First-principles data

With r2SCAN, we obtain for tetragonal tungstic oxide in P-421m (-1.5% biaxial strain in the (100) plane) (remark: doubtful: the cells may differ in a second way, such as a distortion that only some of them made, so their differences needn't come from the stated change) an energy relative to the unstrained cell of -0.952 meV/atom.